{"formula": "wurtzite aluminum nitride", "case": "Hf_Al–Hf_Al complex, charge +1, spin 1/2, about Cs symmetry, nucleus: Al with 4 N at 1.85 to 1.90 Å, 3.24 Å from the atom with the most spin", "xc": "r2SCAN on HSE06 geometries", "remark": "the isotropic part lacks core polarization", "a_iso(²⁷Al) [MHz]": 13.4, "b(²⁷Al) = (A_∥ − A_iso)/2 [MHz]": 0.94}